Computed values

[PBEsol] θ-tantalum nitride (P-6m2), vacancy-assisted diffusion of substitutional Ni on Ta sites, path: the lowest for long-range travel within one plane (remark: a rival form or path lies close; a doubtful electronic state; not checked against measurements): migration barrier at a hydrostatic volume change of -1.5% = 2.994 eV, migration barrier at a hydrostatic volume change of +1.5% = 2.906 eV, migration barrier at -2% biaxial strain in the (001) plane = 3.275 eV, migration barrier at +2% biaxial strain in the (001) plane = 2.512 eV, migration barrier at -1% strain under uniaxial stress along [100] in the most favourable orientation = 2.933 eV, migration barrier at +1% strain under uniaxial stress along [100] in the most favourable orientation = 2.851 eV
[r2SCAN] magnesium oxide (Fm-3m), vacancy-assisted diffusion of substitutional S on O sites, path: the lowest for long-range travel, charge 0 (remark: a rival form or path lies close; a doubtful electronic state; not checked against measurements): migration barrier at a hydrostatic volume change of -1.5% = 5.118 eV, migration barrier at a hydrostatic volume change of +1.5% = 4.860 eV, migration barrier at -2% biaxial strain in the (001) plane in the most favourable orientation = 5.028 eV, migration barrier at +2% biaxial strain in the (001) plane in the most favourable orientation = 4.556 eV, migration barrier at -1% strain under uniaxial stress along [110] in the most favourable orientation = 4.977 eV, migration barrier at +1% strain under uniaxial stress along [110] in the most favourable orientation = 4.782 eV